Computed values

MACE-MPA-0 (machine-learned potential) predicts that MgCdZnS3 (No. 156) (-3.6% equibiaxial strain in (0001)) has a volume of 22.1 A^3/atom.
HSE12s gives InGa2Al2N5 (I-4m2) a calculated bandgap energy of 2.81 eV.
PBEsol+D3(BJ) predicts that CuGa2AsS2 (No. 119) has a lowest q = 0 optical phonon frequency ν_opt (minus sign if imaginary) of 63.89 cm⁻¹.
r²SCAN gives K2LiScI2Br4 (No. 87) (+0.75% equibiaxial strain in (110)) a lattice constant a of 7.357 Å, a length of lattice vector c of 11.99 Å, a crystallographic density Dx of 3.600 g/cc, a mean nearest-neighbour distance of 2.889 Å, a shortest Li–neighbor distance in the first coordination shell of 2.708 Å and a longest center-to-vertex distance in the Li coordination polyhedron of 3.061 Å.
HSE06 gives TiNbRuAl5 (No. 123) (remark: doubtful: it includes the strain energy of another functional's geometry) a formation energy from the elements of -0.41 eV per atom.
r²SCAN gives Zn6S5Te (No. 156) a direction-averaged hole mass mh (harmonic mean) of 0.326 m_0.
PBEsol predicts that Si4GeSn3 (No. 35) (+3% equibiaxial strain in (001)) has a lowest q = 0 optical phonon frequency ν_opt (minus sign if imaginary) of 55.53 cm⁻¹.
r²SCAN gives InGa5BAs7 (No. 160) (uniaxially strained by +3% along [0001], zero transverse strain) a total energy per atom referenced to zero strain of 9.749 meV per atom and a uniaxial stress (+ tensile, − compressive) of 4.566 GPa.